gaseous PtO2⁻, doublet, anion of: platinum dioxide by ωB97X-D3(BJ) => harmonic vibrational frequency of mode 1 of 3 (ascending order) 63 cm-1, harmonic vibrational frequency of mode 2 of 3 (ascending order) 927 cm-1, harmonic vibrational frequency of mode 3 of 3 (ascending order) 938 cm-1